- monoclinic intermetallic Sr$_2$Ag$_2$Ga [C2/c, monoclinic]: DFT (PBEsol) lowest optical phonon at the zone centre (negative if imaginary) 61.24 cm⁻¹
- monoclinic InCu$_2$SeS$_2$ [Cc, monoclinic]: PET-OMAD-S (machine-learned potential) lowest optical phonon at the zone centre (negative if imaginary) 50.71 cm⁻¹
- rhombohedral In$_5$N$_3$As$_2$ [R$\bar{3}$m, rhombohedral]: DFT (PBEsol) lowest optical phonon at the zone centre (negative if imaginary) 46.92 cm⁻¹
- Au5CuBi4 [I4]: MACE-MPA-0 (machine-learned potential) lowest optical phonon at the zone centre (negative if imaginary) 32.30 cm⁻¹
- tetragonal intermetallic Co$_2$Pt$_3$Cu [P4/mmm, tetragonal]: DFT (PBEsol) lowest optical phonon at the zone centre (negative if imaginary) 68.91 cm⁻¹
- tetragonal intermetallic TiTa$_2$Mo$_3$ [P4/mmm, tetragonal]: DFT (PBEsol) lowest optical phonon at the zone centre (negative if imaginary) 64.35 cm⁻¹
- monoclinic Mo$_2$S$_2$SeTe [Cm, monoclinic]: MACE-MPA-0+D3(BJ) (machine-learned potential) lowest optical phonon at the zone centre (negative if imaginary) 20.71 cm⁻¹
- C40 niobium digermanide: DFT (PBEsol) lowest optical phonon at the zone centre (negative if imaginary) 97.54 cm⁻¹